At the transition-state theory on optB88-vdW//r²SCAN+rVV10 level, the reaction O-H* + Ta(NMe2)5 → O-Ta(NMe2)4* + HNMe2 (Ta(NMe2)5 = pentakis(dimethylamido)tantalum) at a full inhibitor layer of (dimethylamino)trimethylsilane (bound by SiMe3(NMe2) + H* → SiC3H9* + C2H7N; 2.8 per nm²), less one molecule per cell, on amorphous SiO2 with 4.1 OH per nm² (1.45 nm² cell, gas at 10 Pa) (remark: not checked against measurements; one patch of a glass that a learned potential made; the slab has a lower form; with estimated vibrations) shows an activation energy for reaction out of the adsorbed state from the Arrhenius equation at 250 °C of 0.64 eV, a log k (base 10, k in s⁻¹) for the surface reaction from the adsorbed state at 250 °C of 5.1, a decadic logarithm of the reverse reaction rate constant, k in s⁻¹, at 250 °C of 7.2 and a base-10 logarithm of the reactive sticking coefficient, 250 °C of -6.0.